Crystal & Space group & Functional & Interband ε$_{2}$ at 3 eV & Interband ε$_{2}$ at 5 eV \\
\hline
Tl$_{5}$TaSe$_{6}$ & C2/m & r²SCAN+rVV10 & 9.6 & 11 \\